DFT results

[r2SCAN+rVV10] MoZr4Ge3 (I4/mcm, No. 140): formation enthalpy = -0.79 eV atom⁻¹
[vdW-DF] InAu3Sb2 (I4/mmm, No. 139) (remark: doubtful: it includes the strain energy of another functional's geometry): formation enthalpy = 0.07 eV atom⁻¹